Simulation summary

formula	space group	case	method	remark	result
substitutional I on the Si site 3.1 Å below the Ni-terminated δ-Ni2Si(100) surface	-	axis convention b < a < c	r2SCAN+rVV10 on rescaled rev-vdW-DF2 geometries	the same calculation in rev-vdW-DF2 missed its lab check on pure metals; metastable, as a structure with a displaced host atom lies lower; reference state: a host atom moved far off its site	segregation energy (from the like site 3.5 Å deep, negative if this site is favored) 0.39 eV
SiCl4 adsorbed on the Si-terminated (10-11) surface of hexagonal MoSi2	-	-	detailed balance with unit sticking on optB88-vdW//rev-vdW-DF2	the same calculation in rev-vdW-DF2 missed its lab check on binding energies	log10 of the desorption rate constant in s⁻¹ (200 °C) 10.6; log10 of the desorption rate constant in s⁻¹ (300 °C) 11.4; log10 of the desorption rate constant in s⁻¹ (400 °C) 11.9
Ru (elemental ruthenium)	P6_3/mmc	unsupported 0.41-nm-thick nanosheet with (11-20) faces, made, 3 monolayers	PBEsol on rescaled r2SCAN geometries	not checked against measurements	excess energy over the bulk crystal (0 K) 1.482 eV/atom; excess energy per nominal surface area (0 K) 3.60 J/m²
α-quartz SiO2(0001) with a geminal silanol density of 9.7 nm⁻²	-	etch step (*O)SiF3 + COF2(g) → *OCOF + SiF4(g) (COF2 breaking the last Si-O back bond; once the site has reacted with 1 HF), A_cell = 1.44 nm²	r2SCAN+rVV10	this method missed its lab check on barriers; includes a rearrangement after desorption	overall barrier (largest rise from any state to a later one, desorption included) 2.68 eV